r2SCAN+rVV10 predicts that AlN(0001), with OH on three in four of the top Al atoms and H2O on the rest, after adsorbing 6.0 HF per nm² (1.00 nm² cell) (remark: a rebuilt layer, which a real surface needn't reach; the polar slab has an unscreened field; the starting surface has a lower form) has a highest occupied state of the slab's upper half relative to the vacuum level of -7.98 eV and a CBM of the slab's upper half vs. vacuum of -2.78 eV.
HSE06 hybrid DFT predicts that a Si atom (bonded to 2 O at 1.59 Å, 1 N at 1.82 Å and 1 Si at 2.37 Å; 1.3 Å from the defect's centre; 1.1 Å into the amorphous SiO2 from the interface at the N face (000-1) of GaN) at an O vacancy (charge 0; 1.3 Å into the amorphous SiO2 from the interface at the N face (000-1) of GaN) in a stack of GaN/SiO₂ heterostructure formed on the polar surfaces of GaN (remark: one small model of the interface) has an IAO atomic charge of silicon in the electronic ground state of 1.32 e.